Relaxed structures from a DFT study of TaI adsorbed on Al-terminated Al3Ta(110) precovered with 17.2 Al per nm²

They can include metastable forms and reference structures, such as a clean host or a free molecule. Learned potentials proposed many of the starting structures, and made any amorphous part.

A slab (Al90ITa19), relaxed in rev-vdW-DF2 with the first 48 atoms held:
110
Lattice="10.8783 0 0 -2.7196 12.8247 0 0 0 27.5" pbc="T T F"
Al 1.36 2.138 6
Al 4.079 2.138 6
Al 6.799 2.138 6
Al 9.518 2.138 6
Al -1.36 6.412 6
Al 1.36 6.412 6
Al 4.079 6.412 6
Al 6.799 6.412 6
Al -1.36 10.687 6
Al 1.36 10.687 6
Al 4.079 10.687 6
Al 6.799 10.687 6
Al 0 0 7.36
Ta 2.72 0 7.36
Al 5.439 0 7.36
Ta 8.159 0 7.36
Ta 0 4.275 7.36
Al 2.72 4.275 7.36
Ta 5.439 4.275 7.36
Al 8.159 4.275 7.36
Al 0 8.55 7.36
Ta 2.72 8.55 7.36
Al 5.439 8.55 7.36
Ta 8.159 8.55 7.36
Al 1.36 2.138 8.72
Al 4.079 2.138 8.72
Al 6.799 2.138 8.72
Al 9.518 2.138 8.72
Al -1.36 6.412 8.72
Al 1.36 6.412 8.72
Al 4.079 6.412 8.72
Al 6.799 6.412 8.72
Al -1.36 10.687 8.72
Al 1.36 10.687 8.72
Al 4.079 10.687 8.72
Al 6.799 10.687 8.72
Ta 0 0 10.079
Al 2.72 0 10.079
Ta 5.439 0 10.079
Al 8.159 0 10.079
Al 0 4.275 10.079
Ta 2.72 4.275 10.079
Al 5.439 4.275 10.079
Ta 8.159 4.275 10.079
Ta 0 8.55 10.079
Al 2.72 8.55 10.079
Ta 5.439 8.55 10.079
Al 8.159 8.55 10.079
Al 1.357 2.134 11.435
Al 4.077 2.138 11.443
Al 6.798 2.141 11.444
Al 9.517 2.136 11.439
Al -1.357 6.412 11.435
Al 1.36 6.409 11.444
Al 4.085 6.412 11.422
Al 6.798 6.409 11.437
Al -1.355 10.687 11.435
Al 1.359 10.691 11.443
Al 4.083 10.69 11.423
Al 6.797 10.688 11.435
Ta 2.714 0.003 12.746
Ta -0.008 4.268 12.747
Ta 2.746 8.551 12.734
Ta 8.155 8.55 12.75
Ta 8.153 0.005 12.763
Ta 5.435 4.27 12.766
Al 5.428 0.022 12.909
Al 2.708 4.259 12.906
Al 8.158 4.276 12.939
Al 8.157 12.817 12.932
Al 0.009 8.547 12.975
Al 5.449 8.549 12.957
Al 4.079 6.34 14.106
Al 4.078 10.76 14.11
Al 1.34 2.132 14.166
Al 4.061 2.143 14.19
Al 6.783 2.145 14.197
Al 9.501 2.123 14.179
Al -1.337 6.418 14.155
Al 1.359 6.385 14.18
Al 6.802 6.423 14.172
Al -1.335 10.678 14.156
Al 1.358 10.713 14.176
Al 6.807 10.678 14.167
Al 3.032 8.544 15.36
Al 2.62 0.021 15.577
Al -0.103 4.247 15.563
Al 5.376 4.282 15.629
Al 8.187 8.542 15.552
Al 5.373 12.818 15.611
Al 5.347 0.105 15.82
Al 2.63 4.171 15.814
Al 8.064 4.263 15.917
Al 8.072 12.808 15.888
Al 0.232 8.551 16.05
Al 3.929 6.353 16.935
Al 6.758 6.474 16.946
Al 6.756 10.614 16.93
Al 3.933 10.737 16.927
Al 1.287 2.112 17.009
Al 4.01 2.144 17.015
Al 6.741 2.13 17.019
Al 9.458 2.133 17.015
Al 1.235 6.26 17.02
Al 9.429 6.4 16.958
Al -1.45 10.682 16.964
Al 1.235 10.839 17.037
Al 5.214 8.542 17.678
Ta 2.492 8.545 17.918
I 2.107 8.542 20.554

A slab (Al90ITa19), relaxed in rev-vdW-DF2 with the first 48 atoms held:
110
Lattice="10.8783 0 0 -2.7196 12.8247 0 0 0 27.5" pbc="T T F"
Al 1.36 2.138 6
Al 4.079 2.138 6
Al 6.799 2.138 6
Al 9.518 2.138 6
Al -1.36 6.412 6
Al 1.36 6.412 6
Al 4.079 6.412 6
Al 6.799 6.412 6
Al -1.36 10.687 6
Al 1.36 10.687 6
Al 4.079 10.687 6
Al 6.799 10.687 6
Al 0 0 7.36
Ta 2.72 0 7.36
Al 5.439 0 7.36
Ta 8.159 0 7.36
Ta 0 4.275 7.36
Al 2.72 4.275 7.36
Ta 5.439 4.275 7.36
Al 8.159 4.275 7.36
Al 0 8.55 7.36
Ta 2.72 8.55 7.36
Al 5.439 8.55 7.36
Ta 8.159 8.55 7.36
Al 1.36 2.138 8.72
Al 4.079 2.138 8.72
Al 6.799 2.138 8.72
Al 9.518 2.138 8.72
Al -1.36 6.412 8.72
Al 1.36 6.412 8.72
Al 4.079 6.412 8.72
Al 6.799 6.412 8.72
Al -1.36 10.687 8.72
Al 1.36 10.687 8.72
Al 4.079 10.687 8.72
Al 6.799 10.687 8.72
Ta 0 0 10.079
Al 2.72 0 10.079
Ta 5.439 0 10.079
Al 8.159 0 10.079
Al 0 4.275 10.079
Ta 2.72 4.275 10.079
Al 5.439 4.275 10.079
Ta 8.159 4.275 10.079
Ta 0 8.55 10.079
Al 2.72 8.55 10.079
Ta 5.439 8.55 10.079
Al 8.159 8.55 10.079
Al 1.359 2.141 11.444
Al 4.078 2.136 11.439
Al 6.796 2.134 11.436
Al 9.517 2.138 11.443
Al -1.354 6.412 11.422
Al 1.359 6.409 11.438
Al 4.082 6.412 11.435
Al 6.799 6.409 11.444
Al -1.357 10.69 11.423
Al 1.358 10.688 11.435
Al 4.084 10.687 11.434
Al 6.799 10.691 11.443
Ta 8.153 0.002 12.746
Ta 5.431 4.268 12.748
Ta 2.715 8.55 12.749
Ta 8.184 8.551 12.735
Ta 2.714 0.005 12.762
Ta -0.004 4.27 12.766
Al 10.867 0.021 12.909
Al 2.719 4.276 12.938
Al 8.148 4.258 12.906
Al 2.718 12.817 12.931
Al 0.01 8.549 12.958
Al 5.448 8.547 12.975
Al 9.518 6.34 14.107
Al -1.361 10.76 14.111
Al 1.344 2.145 14.197
Al 4.062 2.123 14.178
Al 6.779 2.131 14.166
Al 9.5 2.143 14.19
Al 1.363 6.423 14.172
Al 4.103 6.417 14.154
Al 6.798 6.385 14.181
Al 1.368 10.678 14.167
Al 4.104 10.678 14.155
Al 6.797 10.713 14.177
Al 8.473 8.544 15.36
Al 2.748 8.54 15.549
Al 8.06 0.02 15.578
Al 5.336 4.246 15.563
Al -0.064 4.282 15.629
Al -0.065 12.817 15.61
Al 10.787 0.103 15.82
Al 8.069 4.171 15.815
Al 2.625 4.261 15.92
Al 2.634 12.805 15.888
Al 5.674 8.55 16.049
Al 9.37 6.354 16.936
Al 1.319 6.473 16.945
Al 1.317 10.612 16.929
Al -1.504 10.734 16.928
Al 1.302 2.128 17.019
Al 4.02 2.131 17.015
Al 6.727 2.11 17.009
Al 9.45 2.143 17.015
Al 6.674 6.26 17.021
Al 3.99 6.4 16.956
Al 3.99 10.678 16.962
Al 6.674 10.837 17.038
Al -0.221 8.541 17.689
Ta 7.934 8.544 17.92
I 7.551 8.539 20.557

A slab (Al90ITa19), relaxed in rev-vdW-DF2 with the first 48 atoms held:
110
Lattice="10.8783 0 0 -2.7196 12.8247 0 0 0 27.5" pbc="T T F"
Al 1.36 2.138 6
Al 4.079 2.138 6
Al 6.799 2.138 6
Al 9.518 2.138 6
Al -1.36 6.412 6
Al 1.36 6.412 6
Al 4.079 6.412 6
Al 6.799 6.412 6
Al -1.36 10.687 6
Al 1.36 10.687 6
Al 4.079 10.687 6
Al 6.799 10.687 6
Al 0 0 7.36
Ta 2.72 0 7.36
Al 5.439 0 7.36
Ta 8.159 0 7.36
Ta 0 4.275 7.36
Al 2.72 4.275 7.36
Ta 5.439 4.275 7.36
Al 8.159 4.275 7.36
Al 0 8.55 7.36
Ta 2.72 8.55 7.36
Al 5.439 8.55 7.36
Ta 8.159 8.55 7.36
Al 1.36 2.138 8.72
Al 4.079 2.138 8.72
Al 6.799 2.138 8.72
Al 9.518 2.138 8.72
Al -1.36 6.412 8.72
Al 1.36 6.412 8.72
Al 4.079 6.412 8.72
Al 6.799 6.412 8.72
Al -1.36 10.687 8.72
Al 1.36 10.687 8.72
Al 4.079 10.687 8.72
Al 6.799 10.687 8.72
Ta 0 0 10.079
Al 2.72 0 10.079
Ta 5.439 0 10.079
Al 8.159 0 10.079
Al 0 4.275 10.079
Ta 2.72 4.275 10.079
Al 5.439 4.275 10.079
Ta 8.159 4.275 10.079
Ta 0 8.55 10.079
Al 2.72 8.55 10.079
Ta 5.439 8.55 10.079
Al 8.159 8.55 10.079
Al 1.365 2.14 11.438
Al 4.081 2.129 11.432
Al 6.799 2.138 11.431
Al 9.522 2.141 11.44
Al 1.357 6.415 11.44
Al 6.801 6.4 11.415
Al 1.358 10.686 11.441
Al 6.8 10.698 11.413
Al 4.066 6.399 11.459
Al 9.515 6.418 11.456
Al -1.366 10.683 11.456
Al 4.068 10.701 11.459
Ta 8.158 0.014 12.739
Ta 5.434 4.262 12.735
Ta 2.718 8.55 12.749
Ta 0.013 4.288 12.764
Al 5.43 8.553 12.769
Ta 8.126 8.55 12.771
Ta 0.011 12.808 12.766
Al 0.005 0.029 12.931
Al 8.163 4.247 12.93
Al -0.01 8.55 12.907
Al 5.436 0.025 12.969
Al 2.717 4.25 12.977
Al 6.771 6.354 14.08
Al 6.779 10.744 14.079
Al 1.39 2.131 14.166
Al 4.091 2.138 14.155
Al 6.829 2.132 14.156
Al 9.562 2.15 14.181
Al 1.355 6.417 14.165
Al 4.058 6.351 14.236
Al 9.485 6.422 14.214
Al -1.396 10.681 14.216
Al 1.348 10.691 14.167
Al 4.06 10.74 14.238
Al 5.337 8.532 15.337
Al 8.243 0.068 15.537
Al 5.529 4.153 15.531
Al 2.51 8.551 15.495
Al 2.963 0.028 15.593
Al 0.252 4.29 15.59
Al 8.026 8.558 15.631
Al 8.357 4.195 15.85
Al -0.181 8.563 15.783
Al 0.212 0.09 15.868
Al 2.946 12.508 16.35
Al 2.97 4.605 16.359
Al 6.786 6.132 16.855
Al 6.809 10.944 16.863
Al 4.25 2.13 16.968
Al 6.935 2.076 16.987
Al 1.562 2.211 16.975
Al 9.683 2.154 17.018
Al 1.288 6.578 17.026
Al 1.309 10.531 17.036
Al 9.486 6.435 17.052
Al -1.375 10.7 17.055
Al 4.111 10.059 17.226
Al 4.08 7.068 17.263
Ta 6.387 8.533 17.849
I 7.232 8.56 20.382

A slab (Al90ITa19), relaxed in rev-vdW-DF2 with the first 48 atoms held:
110
Lattice="10.8783 0 0 -2.7196 12.8247 0 0 0 27.5" pbc="T T F"
Al 1.36 2.138 6
Al 4.079 2.138 6
Al 6.799 2.138 6
Al 9.518 2.138 6
Al -1.36 6.412 6
Al 1.36 6.412 6
Al 4.079 6.412 6
Al 6.799 6.412 6
Al -1.36 10.687 6
Al 1.36 10.687 6
Al 4.079 10.687 6
Al 6.799 10.687 6
Al 0 0 7.36
Ta 2.72 0 7.36
Al 5.439 0 7.36
Ta 8.159 0 7.36
Ta 0 4.275 7.36
Al 2.72 4.275 7.36
Ta 5.439 4.275 7.36
Al 8.159 4.275 7.36
Al 0 8.55 7.36
Ta 2.72 8.55 7.36
Al 5.439 8.55 7.36
Ta 8.159 8.55 7.36
Al 1.36 2.138 8.72
Al 4.079 2.138 8.72
Al 6.799 2.138 8.72
Al 9.518 2.138 8.72
Al -1.36 6.412 8.72
Al 1.36 6.412 8.72
Al 4.079 6.412 8.72
Al 6.799 6.412 8.72
Al -1.36 10.687 8.72
Al 1.36 10.687 8.72
Al 4.079 10.687 8.72
Al 6.799 10.687 8.72
Ta 0 0 10.079
Al 2.72 0 10.079
Ta 5.439 0 10.079
Al 8.159 0 10.079
Al 0 4.275 10.079
Ta 2.72 4.275 10.079
Al 5.439 4.275 10.079
Ta 8.159 4.275 10.079
Ta 0 8.55 10.079
Al 2.72 8.55 10.079
Ta 5.439 8.55 10.079
Al 8.159 8.55 10.079
Al 1.358 2.139 11.435
Al 4.084 2.137 11.434
Al 6.798 2.141 11.443
Al 9.522 2.14 11.423
Al -1.361 6.416 11.444
Al 1.358 6.411 11.439
Al 4.077 6.409 11.436
Al 6.797 6.413 11.443
Al -1.361 10.684 11.437
Al 1.362 10.687 11.435
Al 4.079 10.684 11.444
Al 6.804 10.687 11.422
Ta 2.715 0 12.749
Ta 8.184 0.001 12.734
Ta 5.433 4.277 12.746
Ta 2.712 8.543 12.748
Ta -0.006 4.28 12.762
Ta 8.154 8.545 12.765
Al 2.718 4.268 12.931
Al 8.148 4.296 12.909
Al 5.428 8.533 12.906
Al -0.001 8.551 12.939
Al 0.009 -0.001 12.958
Al 2.728 12.822 12.974
Al 9.517 2.209 14.11
Al 6.798 10.616 14.107
Al 1.367 2.129 14.167
Al 4.103 2.129 14.155
Al 6.796 2.162 14.177
Al 1.342 6.398 14.179
Al 4.059 6.407 14.166
Al 6.78 6.418 14.19
Al 9.502 6.42 14.197
Al -1.357 10.697 14.172
Al 1.382 10.692 14.154
Al 4.078 10.66 14.181
Al 5.751 12.819 15.36
Al 0.025 12.816 15.55
Al -0.066 4.268 15.61
Al 5.34 4.296 15.578
Al 2.617 8.521 15.564
Al 8.095 8.557 15.629
Al 8.067 4.378 15.82
Al 5.35 8.447 15.815
Al 2.633 4.257 15.887
Al -0.095 8.537 15.919
Al 5.67 0.002 16.047
Al 1.316 2.064 16.93
Al 9.373 2.184 16.926
Al 6.65 10.63 16.935
Al -1.401 10.748 16.946
Al 3.989 2.129 16.962
Al 6.673 2.288 17.038
Al 1.299 6.406 17.016
Al 4.008 6.387 17.01
Al 6.73 6.419 17.016
Al 9.46 6.404 17.019
Al 3.953 10.537 17.02
Al 1.27 10.677 16.956
Al 7.938 12.816 17.69
Ta 5.214 12.82 17.919
I 4.84 12.816 20.557
